r2SCAN+rVV10 predicts that the removal of one surface atom as GeH(g) on Ge(100)-p(2×2) + 6.3 H/nm², adsorbed on the bare buckled-dimer surface (1.28 nm² surface cell) (remark: not checked against measurements; an upper bound) has a lowest-energy removal cost among the sites examined, any ligands taken off the surface of 5.78 eV.
r2SCAN+rVV10 predicts that the removal of one surface atom as H2O(g) on rearranged form of bare monoclinic HfO2(001), after adsorbing 5.7 HCl per nm² (1.05 nm² cell) (remark: not checked against measurements; a rebuilt layer, which a real surface needn't reach; an upper bound) has a lowest-energy removal cost among the sites examined, any ligands taken off the surface of 1.65 eV.
r2SCAN+rVV10 gives the removal of one surface atom as Ru(g) on initially bare Ru(0001), after adsorbing 1.3 F per nm² (0.76 nm² cell) (remark: not checked against measurements; an upper bound) a lowest-energy removal cost among the sites examined, any ligands taken off the surface of 8.10 eV.
r2SCAN+rVV10 gives the removal of one surface atom as CuO(g) on initially bare Cu(110), after adsorbing 5.6 O per nm² (0.72 nm² cell) (remark: not checked against measurements; a rebuilt layer, which a real surface needn't reach; an upper bound) a lowest-energy removal cost among the sites examined, any ligands taken off the surface of 6.41 eV.
HSE06//r2SCAN+rVV10 predicts that the removal of one surface atom as TiF4(g) on rearranged form of fluorinated rutile TiO2(110), with terminal F and bridging F, after replacing 3.5 O per nm² by 2 F each (1.15 nm² surface cell) (remark: not checked against measurements; a rebuilt layer, which a real surface needn't reach; an upper bound; sensitive to the slab's thickness) has a lowest-energy removal cost among the sites examined, any ligands taken off the surface of 0.78 eV.
r2SCAN+rVV10 gives the removal of one surface atom as H2O(g) on hydroxylated (111) face of MgO carrying 13.1 bridge-bonded OH groups per square nanometer, onto which 2.2 HF per square nanometer have been adsorbed (0.92 nm² surface cell) (remark: not checked against measurements; a rebuilt layer, which a real surface needn't reach; an upper bound) a lowest-energy removal cost among the sites examined, any ligands taken off the surface of 0.65 eV.
rev-vdW-DF2//r2SCAN+rVV10 gives the removal of one surface atom as AlF(g) on aluminum (111) surface, bare before adsorption, with 4.8 × 10¹⁴ F atoms/cm² adsorbed (0.83 nm² surface cell) (remark: not checked against measurements; a rebuilt layer, which a real surface needn't reach; an upper bound) a lowest-energy removal cost among the sites examined, any ligands taken off the surface of 2.43 eV.
r2SCAN+rVV10 predicts that the removal of one surface atom as GeH2(g) on Si₀.₅Ge₀.₅(100)-(2×1), with one H on each dimer atom, after adsorbing 4.9 HF per nm² (1.23 nm² surface cell) (remark: not checked against measurements; a rebuilt layer, which a real surface needn't reach; an upper bound; one random arrangement of the alloy) has a lowest-energy removal cost among the sites examined, any ligands taken off the surface of 3.13 eV.
r2SCAN+rVV10 gives the removal of one surface atom as InBr3(g) on initially bare bixbyite In2O3(111), after replacing 5.1 O per nm² by 2 Br each (1.78 nm² cell) (remark: not checked against measurements; a rebuilt layer, which a real surface needn't reach; an upper bound) a lowest-energy removal cost among the sites examined, any ligands taken off the surface of 0.99 eV.
rev-vdW-DF2//r2SCAN+rVV10 predicts that the removal of one surface atom as SiBr(g) on H-terminated Si(110) (one H per top Si atom) with 0.8 H per nm² replaced by Br (1.25 nm² surface cell) (remark: not checked against measurements; an upper bound) has a lowest-energy removal cost among the sites examined, any ligands taken off the surface of 5.23 eV.
HSE06//r2SCAN+rVV10 gives the removal of one surface atom as AlBr3(g) on initially bare α-Al2O3(0001), after adsorbing 10.2 HBr per nm² (1.37 nm² cell) (remark: not checked against measurements; a rebuilt layer, which a real surface needn't reach; an upper bound) a lowest-energy removal cost among the sites examined, any ligands taken off the surface of 0.03 eV.
RPBE//r2SCAN+rVV10 predicts that the removal of one surface atom as NH3(g) on AlN(10-10), with one OH on each top Al and one H on each top N, after adsorbing 1.1 HCl per nm² (0.93 nm² surface cell) (remark: not checked against measurements; an upper bound; the starting surface has a lower form) has a lowest-energy removal cost among the sites examined, any ligands taken off the surface of -0.83 eV.
rev-vdW-DF2//r2SCAN+rVV10 gives the removal of one surface atom as Ir(g) on clean Ir(100) (1.18 nm² surface cell) (remark: not checked against measurements; an upper bound) a lowest-energy removal cost among the sites examined, any ligands taken off the surface of 8.44 eV.
RPBE//r2SCAN+rVV10 gives the removal of one surface atom as ZrF4(g) on m-ZrO₂(1̄11), initially bare, θ(HF) = 3.0 nm⁻² (1.33 nm² surface cell) (remark: not checked against measurements; a rebuilt layer, which a real surface needn't reach; an upper bound) a lowest-energy removal cost among the sites examined, any ligands taken off the surface of 3.43 eV.
RPBE//r2SCAN+rVV10 gives the removal of one surface atom as InF3(g) on initially clean amorphous InGaZnO₄ with 3.4 O atoms per nm² each replaced by 2 F (1.16 nm² surface cell) (remark: not checked against measurements; a rebuilt layer, which a real surface needn't reach; an upper bound; one patch of a glass that a learned potential made) a lowest-energy removal cost among the sites examined, any ligands taken off the surface of 4.63 eV.
RPBE//r2SCAN+rVV10 predicts that the removal of one surface atom as NO(g) on initially bare TiN(100) with 1.4 N per 100 Å² replaced by O (0.71 nm² surface cell) (remark: not checked against measurements; an upper bound) has a lowest-energy removal cost among the sites examined, any ligands taken off the surface of 8.35 eV.
RPBE//r2SCAN+rVV10 gives the removal of one surface atom as ZnF2(g) on wurtzite ZnO(0001) slab prefluorinated with 5.6 bridge-site F/nm² and then modified by substituting 2 F for each of 2.8 O/nm² (1.08 nm² surface cell) (remark: not checked against measurements; a rebuilt layer, which a real surface needn't reach; an upper bound; the polar slab has an unscreened field) a lowest-energy removal cost among the sites examined, any ligands taken off the surface of 2.06 eV.
HSE06//r2SCAN+rVV10 predicts that the removal of one surface atom as SiCl4(g) on rearranged NH₂/NH-terminated amorphous Si₃N₄ after adsorption of 5.2 HCl/nm² (1.16 nm² surface cell) (remark: not checked against measurements; a rebuilt layer, which a real surface needn't reach; an upper bound; one patch of a glass that a learned potential made) has a lowest-energy removal cost among the sites examined, any ligands taken off the surface of 3.58 eV.
rev-vdW-DF2//r2SCAN+rVV10 gives the removal of one surface atom as W(g) on tungsten (110) surface, bare before adsorption, with 7.1 × 10¹⁴ F atoms/cm² adsorbed (0.85 nm² surface cell) (remark: not checked against measurements; an upper bound) a lowest-energy removal cost among the sites examined, any ligands taken off the surface of 9.01 eV.
r2SCAN+rVV10 predicts that the removal of one surface atom as LaBr3(g) on rearranged hydroxyl-terminated (OH) hexagonal La₂O₃(0001) slab in which Br atoms replace 7.5 OH groups per nm² (1.20 nm² surface cell) (remark: not checked against measurements; a rebuilt layer, which a real surface needn't reach; an upper bound) has a lowest-energy removal cost among the sites examined, any ligands taken off the surface of 6.34 eV.
HSE06//r2SCAN+rVV10 predicts that the removal of one surface atom as GaCl3(g) on GaN(0001) surface precovered with 3/4 ML OH and 1/4 ML H₂O atop Ga, with 5.7 HCl per nm² then adsorbed (1.05 nm² surface cell) (remark: not checked against measurements; a rebuilt layer, which a real surface needn't reach; an upper bound; the polar slab has an unscreened field; the starting surface has a lower form) has a lowest-energy removal cost among the sites examined, any ligands taken off the surface of 2.16 eV.
RPBE//r2SCAN+rVV10 gives the removal of one surface atom as Mo(g) on Mo(110), with half a layer of O in threefold hollows (2×1), after adsorbing 7.2 Cl per nm² (1.12 nm² cell) (remark: not checked against measurements; a rebuilt layer, which a real surface needn't reach; an upper bound) a lowest-energy removal cost among the sites examined, any ligands taken off the surface of 5.77 eV.
HSE06//r2SCAN+rVV10 predicts that the removal of one surface atom as SiF(g) on 4H-SiC(0001), with one H on each top Si atom, after replacing 6.1 H per nm² by F (0.98 nm² cell) (remark: not checked against measurements; an upper bound; on the hexagonally stacked one of this polytype's two terraces) has a lowest-energy removal cost among the sites examined, any ligands taken off the surface of 9.55 eV.
RPBE//r2SCAN+rVV10 gives the removal of one surface atom as H2O(g) on HCl-adsorbed hydroxylated β-Ga₂O₃(010) (2.9 HCl/nm² on a surface with 5.8 terminal and 5.8 bridging OH/nm²) (1.37 nm² surface cell) (remark: not checked against measurements; an upper bound) a lowest-energy removal cost among the sites examined, any ligands taken off the surface of -0.13 eV.